Calculations on β-quartz GeO₂ in #180 with mBJ yield a me* of 0.47 m_0.
Calculations on trigonal Cs₂LiFeF₆ in #164 with PBE+U yield an atomic volume of 18.3 Å³ per atom.
Calculations on trigonal WMoN₂ in #164 ((0001) biaxial strain, ε = +3.6%) with DFT (r2SCAN) yield an electronic DOS in a window of about ±0.2 eV centered on the Fermi energy of 0.433 states/eV per atom and an average Fermi velocity of 7.159 10⁵ m/s.
Calculations on monoclinic In₆Ga₂Se₅S₃ in #6 ((001) biaxial strain, ε = -1.6%) with DFT (LDA) yield a calculated smallest valence-to-conduction band gap at the same k-point of 0.796 eV.
Calculations on B4 MgSe with HSEsol yield a calculated smallest valence-to-conduction band gap at the same k-point of 3.523 eV. As measured, MgSe (zincblende, F-43m) has a band gap of 4.0 eV.
With DFT (r2SCAN), we obtain for BaSnZr2O6 in Pmm2 a me* of 0.80 m_0.
With DFT (PBEsol), we obtain for cubic GdAuSn in #216 a VRH shear modulus G of 41.11 GPa, a Hill-averaged Young's modulus of 106.6 GPa, an elastic stiffness coefficient c11 of 139.1 GPa, an elastic stiffness coefficient c12 of 61.31 GPa, an elastic stiffness coefficient c44 of 42.66 GPa and a largest on-site spin moment of 6.804 Bohr magnetons.
Calculations on orthorhombic RuCoTiSi₆ in #44 with DFT (PBE) (remark: doubtful) yield a mean nearest-neighbour (NN) spacing of 2.400 Å, a b of 6.883 Å, a c of 10.26 Å and a Ti-site bond length averaged over the 8 nearest neighbours of 2.672 Å.